First-principles data

formula  space group  case  functional  remark  result
Ga2PAs  Pmc2_1  +1.2% uniaxial strain along [010]  DFT-PBE  -  lattice constant a 3.953 Å; lattice constant b 6.947 Å; lattice constant c 6.520 Å; density 4.551 g/cm³; mean distance to the nearest neighbour 2.417 Å; shortest distance from Ga to its first shell of neighbours 2.397 Å
ThGd  Pm-3m  -  DFT-PBEsol  not the ground state  volume 30.3 Å³/atom
GeSi3O8  Immm  -0.75% biaxial strain in the (001) plane  DFT-PBE  -  volume 8.4 Å³/atom
BaPd2Sb2  P4/mmm  on the lattice of BaPd2As2  vdW-DF-C09  -  density of states within about 0.2 eV of the Fermi level 0.271 states/eV per atom
Mn3Fe5  Im-3m  -  DFT-PBEsol  -  net magnetic moment 1.70 μB/atom
MgZn2O3  Imm2  -  PW91  doubtful: it includes the strain energy of another functional's geometry  formation energy -2.04 eV/atom
cubic perovskite ScLaO3  Pm-3m  -  SevenNet-0 (machine-learned potential)  -  formation energy -3.38 eV/atom
ThCu2Sn2  P4/nmm  -2% biaxial strain in the (001) plane  DFT (r2SCAN)  -  volume 20.4 Å³/atom